{"compound": "NiCu2Y6Mg3", "space_group": "#65", "method": "AM05", "remark": "doubtful: it includes the strain energy of another functional's geometry", "E_mix (ref. MgY2Cu and MgY2Ni, both P4/mmm) [meV atom⁻¹]": -4.204}